[PBEsol ΔSCF on r2SCAN+rVV10 geometries] monoclinic HfO₂(1̄11) hydroxylated to 2.3 bridged and 2.3 terminal OH groups/nm², Hf atom (in C12H30HfN3; bonded to 3 N and C, and to 2 O of the surface) of the adsorbed product of the step O-H* + Hf(NEt2)4 → O-Hf(NEt2)3* + HNEt2, adsorption density 0.76 nm⁻² (remark: its lab check passed, but had no case like this; its calibration, in a metal, may not carry over; the product may have lower forms; less sure for a transition metal in a compound): core-level Hf 4f7/2 binding energy (from the vacuum level of the adsorbate-free surface, calibrated to one measured line) = 20.34 eV